Calculated properties

Compound & Space group & Theory & Remark & Transverse speed of sound in a polycrystal [km/s] & Elastic Debye temperature [K] \\
\hline
In2PbBr2I2 & C2/m & PBEsol & - & 1.121 & 112.5 \\
AuRbCs₃I₂Cl & No. 6 & SevenNet-l3i5+D3(BJ) (machine-learned potential) & - & 0.960 & 88.29 \\
intermetallic Pt₃AuAl₈ & No. 221 & PBEsol & - & 2.134 & 277.0 \\
sodium magnesium zirconium sulfide Na₂MgZrS₄ & No. 10 & PBEsol & - & 3.287 & 401.4 \\
AgBa2Br5 & C2/c & PBEsol & - & 1.284 & 136.6 \\
Cd₂Mg₂Se₃S & No. 25 & PET-OMat-S (machine-learned potential) & - & 2.574 & 305.7 \\
Cd₂ZnMgS₃Se & No. 8 & PET-OMAD-S (machine-learned potential) & - & 2.089 & 244.3 \\
NaBiTi2O6 & Pmm2 & PBEsol & doubtful: it relaxed to a cell whose proportions differ from the given one's by over 8% & 2.758 & 398.1 \\
Ag₄SiGeTe₆ & No. 8 & SevenNet-l3i5 (machine-learned potential) & - & 1.308 & 138.8 \\
CoPdNiCs₂S₄ & No. 12 & MACE-MPA-0 (machine-learned potential) & doubtful: it relaxed to a cell whose proportions differ from the given one's by over 8% & 1.426 & 157.2 \\
SnGeSi₂O₈ & No. 65 & PBEsol & - & 5.077 & 799.5 \\
SnGaInZnN₄ & No. 6 & PBEsol & - & 3.179 & 445.2 \\